DFT results

actinium bismuth hydride Ac2BiH3 [C2/m] | DFT (r2SCAN) | ΔHf: -0.86 eV per atom
intermetallic Eu2PdAuIn4 [Amm2] | DFT (r2SCAN) | ΔHf: -0.69 eV per atom
cesium gadolinium beryllium sulfide CsGdBeS3 [Cmcm] | r2SCAN+rVV10 | dNN(Be–S): 2.08 Å | dNN(Gd–S): 2.71 Å | dNN(Cs–S): 3.51 Å
francium zirconium sulfide FrZr2S4 [P2/m] | r2SCAN+rVV10 | ΔHf: -1.83 eV per atom
lanthanum zinc titanium oxide La2ZnTi2O8 [P-4m2] | DFT (r2SCAN) | ab-plane hole mass: 1.5 mₑ
intermetallic Sc2Pd2Al [C2/c] | DFT (r2SCAN) | interband part of Im ε(ω) at a photon energy of 3 eV: 9.3 | interband part of Im ε(ω) at a photon energy of 5 eV: 8.2
intermetallic Pd6AgZn5 [Immm] | DFT (r2SCAN) | average QTAIM atomic volume of Pd: 16.6 Å3 | average QTAIM atomic volume of Ag: 15.4 Å3 | average QTAIM atomic volume of Zn: 11.3 Å3
K2UAs2Se6 [P-1] | r2SCAN+rVV10 shifted to the HSE06 gap | n∞: 2.44 | high-frequency dielectric constant: 5.98 | 589 nm refractive index: 2.62 | double refraction at long wavelengths: 0.338 | Δn at 589 nm: 0.445 | direct absorption edge (α = 1 μm⁻¹): 2.33 eV
Rb3UI2Cl6 [C2/m] | r2SCAN+U | net spin moment: 0.08 Bohr magnetons per atom
palladium tin silicide Pd4Sn3Si [Pm] | DFT (r2SCAN) | small-sphere absorption in water over the 400–700 nm range: 14 μm²/μm³ | small-sphere absorption in water over the 700–1350 nm range: 5.0 μm²/μm³
rubidium thallium neptunium bromide Rb2TlNpBr6 [P2_1/c] | r2SCAN+U | mean net atomic charge of Rb from Bader analysis: 0.87 e | mean net atomic charge of Tl from Bader analysis: 0.70 e | mean net atomic charge of Np from Bader analysis: 1.99 e | mean net atomic charge of Br from Bader analysis: -0.74 e
C12H24Si3 [Fdd2] | r2SCAN+rVV10 | energy above the ground-state hull: 142 meV atom⁻¹ | cohesive energy Ec: 4.29 eV per atom | mass per unit volume: 1.05 g/cc